Calculated properties

[r2SCAN] amorphous indium gallium zinc oxide with an atomic ratio of In:Ga:Zn = 2:1:3, Zn atom (bonded to 5 O; 3.57 Å from the defect) at an O vacancy holding two H (charge +2; as one H on metal and a hydroxyl; the missing O was bonded to 3 In and 1 Zn; nearest metals In at 2.0 Å, Zn at 2.3 Å, In at 2.4 Å, In at 2.8 Å and Zn at 2.8 Å) (remark: not checked against measurements; a learned potential made the glass; without the cell's charged background, about 0.2 eV higher per unit of positive charge; with the core hole its sign may differ): initial-state Zn 1s binding-energy shift (relative to its element's mean in the defect-free film) = -0.39 eV, initial-state Zn 1s binding-energy shift (relative to the same atom without the defect) = 0.14 eV
[PBE0-D3(BJ)//ωB97X-D3(BJ)] gas-phase ion-pair formation e⁻ + Zr(NHMe)(NMe2)3 → Zr(NHMe)(NMe2)2⁺ + NMe2⁻ + e⁻ (remark: not checked against measurements): thermochemical threshold energy at 0 K = 8.42 eV
[r2SCAN] amorphous Ga₂O₃ (a-Ga₂O₃), O atom (bonded to 3 Ga; 3.30 Å from the defect) (the lower in coupling of 2 such) at interstitial H (charge -1; as H on metal; nearest metals Ga at 1.6 Å, Ga at 2.8 Å, Ga at 2.9 Å, Ga at 3.0 Å and Ga at 3.2 Å) (remark: such values missed their lab check; a learned potential made the glass; usually not the lowest form at this charge): quadrupole coupling C_Q of ¹⁷O = 5.32 MHz, field-gradient asymmetry η = 0.21
[r2SCAN ΔSCF on r2SCAN+rVV10 geometries] clean (110) surface of molybdenum, C atom (bonded to 3 H and C; one of 2 alike) of intact adsorbed SiMe3(NEt2), coverage 0.89 per nm² (remark: not checked against measurements; the hole is probably overscreened in this small cell; a charge-transfer final state, so the main line may lie higher): core-level C 1s binding-energy shift (relative to C bonded to 3 H and C in gaseous SiMe3(NEt2), after adding the adsorbate-free surface's work function) = -0.01 eV